Simulation summary

one K atom on free-standing monolayer 1H-MoS2 with two S vacancies, one in each face and as close as they can be, at the transition state for passing through | r2SCAN+rVV10 | deformation energy of the sheet: 4.91 eV